CH3CH2CH2CH(ads) → CH3CH2CH2C(ads) + H(ads) on Al-terminated Ni2Al3(10-11) | r²SCAN+rVV10//rev-vdW-DF2 (remark: the same calculation in rev-vdW-DF2 missed its lab check) | activation barrier from the adsorbed reactant 1.27 eV
the reaction Ru(acac)(CO)2* → Ru(acac)(CO)* + CO* on Al/Ru-terminated RuAl(110), acac: acetylacetonate | r²SCAN+rVV10//rev-vdW-DF2 (remark: the same calculation in rev-vdW-DF2 missed its lab check; the energy of spin polarization is rev-vdW-DF2's; the slab's lower magnetic state isn't used) | activation barrier from the adsorbed reactant 0.24 eV
the reaction SiHCl3* → SiHCl2* + Cl* on Si-terminated tetragonal MoSi2(112) precovered with 12.1 O per nm², 1.24 nm² cell | rev-vdW-DF2 (remark: this method missed its lab check on clean surfaces' barriers; the surface itself rearranges; the layer has a lower arrangement that the search missed; may include a further rebuilding of the surface; the barrier may be too low, as DFT didn't follow the whole path) | activation barrier from the adsorbed reactant 1.29 eV | reverse activation barrier from the separately adsorbed products 1.40 eV
decomposition of surface-bound SiH4 to surface-bound SiH3 and H on Si-terminated CoSi2(111) bearing an EtCp precoverage of 3.4 per nm², surface cell area 1.49 nm² | RPBE//rev-vdW-DF2 (remark: the layer has a lower arrangement that the search missed; the barrier may be too high, as the path starts above the reactants' lowest state; DFT didn't follow the whole path; the reactant is unbound in this method, so this means little) | activation barrier from the adsorbed reactant 0.93 eV
reaction Co(CH2CHCH2)(CO)3* → Co(CO)3* + CH2CHCH2* on Co/Si-terminated CoSi(100) precovered with 5.1 I per nm², surface cell area 1.56 nm² | optB88-vdW//rev-vdW-DF2 (remark: the same calculation in rev-vdW-DF2 missed its lab check on clean surfaces' barriers) | activation barrier from the adsorbed reactant 0.73 eV
reaction AlH2(Me-amd)* → AlH(Me-amd)* + H* on Al-terminated NiAl(100), Me-amd: N,N'-dimethylacetamidinate | r²SCAN+rVV10//rev-vdW-DF2 (remark: the same calculation in rev-vdW-DF2 missed its lab check) | activation barrier from the adsorbed reactant 0.68 eV | energy of the transition state relative to the gas-phase reactant -3.34 eV
the reaction cyclo[CH2CH2CHCHCHCHCHCH]* → cyclo[CH2CHCHCHCHCHCHCH]* + H* on Al/Cu-terminated η2-CuAl(001) (axes b < c < a) | optB88-vdW//rev-vdW-DF2 (remark: the same calculation in rev-vdW-DF2 missed its lab check) | activation barrier from the adsorbed reactant 1.29 eV | energy of the transition state relative to the gas-phase reactant -1.50 eV
SiH3* → SiH2* + H* on Pt(111) | RPBE//rev-vdW-DF2 (remark: the saddle is mainly another motion than the bond's breaking) | activation barrier from the adsorbed reactant 0.03 eV
the reaction Rh(EtCp)(cod)* → Rh(cyclo[CH2CH2CHCHCH2CHCHCH])(EtCp)* + H* on Rh(211) precovered with 7.3 CO per nm², 1.78 nm² cell, cod: 1,5-cyclooctadiene | r²SCAN+rVV10//rev-vdW-DF2 (remark: the same calculation in rev-vdW-DF2 missed its lab check on clean surfaces' barriers; the saddle has no imaginary mode on a rigid slab; the slab's lower magnetic state isn't used) | activation barrier from the adsorbed reactant 1.11 eV | energy of the transition state relative to the gas-phase reactant -1.63 eV | energy of the transition state less that on the clean surface, both relative to the gas 1.74 eV
the reaction SiCl3N(CH3)2* → N(CH3)2* + SiCl3* on Si-terminated ZrSi2(021) (axes c < a < b) | RPBE//rev-vdW-DF2 (remark: a lower path, on which other bonds change too, may exist; only an estimate, as no saddle converged; the reactant is unbound in this method, so this means little) | activation barrier from the adsorbed reactant 1.81 eV
the reaction Hf(NH2)I4* → Hf(NH2)I3* + I* on Hf/N-terminated HfN(100) | rev-vdW-DF2 (remark: this method missed its lab check) | activation barrier from the adsorbed reactant 0.28 eV
dissociation of adsorbed N2O into adsorbed N2 and O on Cl-precovered Ru(0001) (5.9 Cl atoms per nm²), surface cell area 1.02 nm² | r²SCAN+rVV10//rev-vdW-DF2 (remark: the same calculation in rev-vdW-DF2 missed its lab check on clean surfaces' barriers; the saddle is mainly another motion than the bond's breaking) | activation barrier from the adsorbed reactant 0.85 eV | reverse activation barrier from the separately adsorbed products 3.96 eV | energy of the transition state relative to the gas-phase reactant 0.05 eV | energy of the transition state less that on the clean surface, both relative to the gas 1.49 eV
HCOOH* → HCOO* + H* step on iridium(111) carrying 2.5 preadsorbed N,N'-dimethylacetamidinate (Me-amd) ligands per nm², 1.61 nm² cell, Me-amd: N,N'-dimethylacetamidinate | optB88-vdW//rev-vdW-DF2 (remark: the same calculation in rev-vdW-DF2 missed its lab check on clean surfaces' barriers; the barrier may be too high, as the path starts above the reactants' lowest state) | activation barrier from the adsorbed reactant 0.42 eV | reverse activation barrier from the separately adsorbed products 0.88 eV
decomposition of CH3C(CH2)NCHCH* into CH2C(CH2)NCHCH* and H* over Ni/Si-terminated NiSi(010) (lattice constants ordered b < a < c) | rev-vdW-DF2 (remark: this method missed its lab check) | activation barrier from the adsorbed reactant 0.75 eV
the reaction Si2Cl6* → SiCl2SiCl3* + Cl* on Si-terminated PtSi(011) (axes b < a < c) precovered with 17.7 Pt per nm², 1.58 nm² cell | optB88-vdW//rev-vdW-DF2 (remark: the same calculation in rev-vdW-DF2 missed its lab check on clean surfaces' barriers) | activation barrier from the adsorbed reactant 0.15 eV | energy of the transition state relative to the gas-phase reactant -0.78 eV
reaction NH* → H* + N* on Al/Co-terminated CoAl(110) precovered with 6.6 Al(CH3) per nm², surface cell area 0.91 nm² | r²SCAN+rVV10//rev-vdW-DF2 (remark: the same calculation in rev-vdW-DF2 missed its lab check on clean surfaces' barriers; an adsorbed state may be short-lived; the barrier may be too high, as the path starts above the reactants' lowest state; the layer rearranges into a higher form than its reference, and a lower one may exist; the slab's lower magnetic state isn't used) | activation barrier from the adsorbed reactant 1.87 eV
Mo(C6H6)2* → Mo(cyclo[CCHCHCHCHCH])(C6H6)* + H* on Mo(321) with 6.6 CO per nm² adsorbed beforehand, surface cell area 1.67 nm² | optB88-vdW//rev-vdW-DF2 (remark: the same calculation in rev-vdW-DF2 missed its lab check on clean surfaces' barriers; a bond is so stretched that an adsorbate may be little more than its pieces) | activation barrier from the adsorbed reactant 0.85 eV
the reaction Al(C2H5)3* → Al(C2H5)2* + C2H5* on Al/Rh-terminated RhAl(110) precovered with 15.8 Al per nm², 1.01 nm² cell | r²SCAN+rVV10//rev-vdW-DF2 (remark: the same calculation in rev-vdW-DF2 missed its lab check on clean surfaces' barriers; the surface itself rearranges) | activation barrier from the adsorbed reactant 0.05 eV | energy of the transition state relative to the gas-phase reactant -1.34 eV | energy of the transition state less that on the clean surface, both relative to the gas 0.50 eV
the reaction Rh(CH2CHCH2)(CO)2* → Rh(CH2CHCH2)(CO)* + CO* on Si-terminated MnP-type RhSi(011) (axes b < a < c) precovered with 7.6 CH3 per nm², 1.58 nm² cell | optB88-vdW//rev-vdW-DF2 (remark: the same calculation in rev-vdW-DF2 missed its lab check on clean surfaces' barriers; the layer rearranges into a higher form than its reference, and a lower one may exist; the barrier may be far too high, as the path may not begin at the reactant's lowest pose; the search may have missed a lower arrangement of the layer) | activation barrier from the adsorbed reactant 0.74 eV
reaction cyclo[CH2CHCHCHCHCH]* → C6H6* + H* on Si/Ti-terminated C54-TiSi2(131) (axes a < b < c) | r²SCAN+rVV10//rev-vdW-DF2 (remark: the same calculation in rev-vdW-DF2 missed its lab check) | activation barrier from the adsorbed reactant 0.84 eV
Al(C2H5)2Br(ads) → Al(C2H5)2(ads) + Br(ads) on Al-terminated D023-ZrAl3(110) | optB88-vdW//rev-vdW-DF2 (remark: the same calculation in rev-vdW-DF2 missed its lab check; a reactant or product has no intact minimum) | activation barrier from the adsorbed reactant 0.05 eV | energy of the transition state relative to the gas-phase reactant -1.62 eV
reaction NiCp(NO)* → Ni(cyclo[CCHCHCHCH])(NO)* + H* on Ni-terminated δ-Ni2Si(100) (axes b < a < c) precovered with 22.9 Ni per nm², surface cell area 1.05 nm² | r²SCAN+rVV10//rev-vdW-DF2 (remark: the same calculation in rev-vdW-DF2 missed its lab check on clean surfaces' barriers; may include the slab's own magnetism; the program warned about an electronic state) | activation barrier from the adsorbed reactant 0.93 eV | energy of the transition state relative to the gas-phase reactant -3.08 eV | energy of the transition state less that on the clean surface, both relative to the gas -0.86 eV
reaction Cu(dmap)2(a) → Cu(CH3N(CH3)CH2CH(CH2)O)(dmap)(a) + H(a) on Al-terminated θ-CuAl2(001) predosed with 3.8 CH3 per nm², 1.83 nm² cell, dmap: 1-dimethylamino-2-propoxide | r²SCAN+rVV10//rev-vdW-DF2 (remark: the same calculation in rev-vdW-DF2 missed its lab check on clean surfaces' barriers; the surface itself rearranges; the layer rearranges into a higher form than its reference, and a lower one may exist; a pose with a barely broken bond is lower; an adsorbed state may be short-lived; the search may have missed a lower arrangement of the layer) | activation barrier from the adsorbed reactant 1.52 eV
surface reaction Ir(CH2CHCH)* ⟶ Ir* + CH2CHCH* over mixed Al–Ir-terminated IrAl (110) bearing 5.9 Al(CH3) per nm² of precoverage, surface cell area 1.02 nm² | RPBE//rev-vdW-DF2 (remark: the layer rearranges into a higher form than its reference, and a lower one may exist; an adsorbed state may be short-lived; the saddle is mainly another motion than the bond's breaking) | activation barrier from the adsorbed reactant 2.01 eV